According to binary-encounter-Bethe (BEB) theory on Hartree-Fock orbitals with an ωB97M-V threshold, gaseous Ga(NH2)2 (name: diamidogallium) (remark: not checked against measurements) has a total electron-impact ionization cross section Q_ion(8 eV) of 0.0120 Å², a total electron-impact ionization cross section Q_ion(10 eV) of 0.267 Å², a total electron-impact ionization cross section Q_ion(12 eV) of 0.751 Å², a total electron-impact ionization cross section Q_ion(15 eV) of 1.68 Å², a total electron-impact ionization cross section Q_ion(20 eV) of 3.33 Å² and a total electron-impact ionization cross section Q_ion(30 eV) of 5.67 Å².
According to transition-state theory on CCSD(T)//PBE0-D3(BJ) with Lindemann falloff, the gas-phase reaction SiH2Cl2 → SiCl2 + H2 (remark: the same calculation in ωB97M-V missed its lab check on main-group rates) has a log10 of the rate coefficient in s⁻¹ at 300 °C with N2 as bath gas at 100 Pa of -14.8.
According to r²SCAN+rVV10, BuSH adsorbed on amorphous HfO2 with 6.7 OH per nm² (coverage 0.84 per nm², intact) (remark: one small patch, and a learned potential made the glass) has a Q_Bader(adsorbate), net of 0.03 e and a VL shift upon adsorption of -0.09 eV.
At the RPBE on r²SCAN geometries level, slip along [100] on the (001) plane of cobalt monosilicide (space group P213, No. 198) (slip between atomic layers separated by 1.28 Å) (remark: not checked against measurements) shows a γ_us (normal and lateral relaxation) of 1691 mJ/m².
At the r²SCAN level, interstitial H in a non-crystalline In-Ga-Zn mixed oxide (In:Ga:Zn = 1:3:6 by moles of metal) (q = +1, hydroxyl site: O coordinated by Zn (2.00 Å), Zn (2.12 Å), Zn (2.19 Å), next O 1.9 Å away from H) (remark: a learned potential made the glass; this method's wavenumbers just missed their lab check) shows an O-H stretching mode frequency (harmonic) of 3277 1/cm, an O-H bond length of 0.990 angstrom and a H Bader charge of 0.61 e.
At the ωB97M-V//ωB97X-D3(BJ) level, the gas-phase ion-pair formation e⁻ + Si(OEt) → Si⁻ + OEt⁺ (rearranged) + e⁻ (remark: not checked against measurements) shows a thermochemical onset at 0 K of 9.53 eV.
At the r²SCAN level, the (213) twin boundary in C11b WSi2 (remark: not checked against measurements) shows a work of separation of 4.24 J/m2.
At the optB88-vdW//r²SCAN+rVV10 level, the reaction [C4H9S]* + HfI4 → I* + [C4H9S]HfI3 at a full inhibitor layer of butanethiol (bound by BuSH → C4H9S* + ½ H2; 6.1 per nm²), less one molecule per cell, on bare Cu(111) (1.48 nm² cell) (remark: not checked against measurements; from a constrained structure, not a true saddle) shows a TS energy relative to separated reactants of 0.87 eV and an energy barrier with respect to the adsorbed state of 1.70 eV.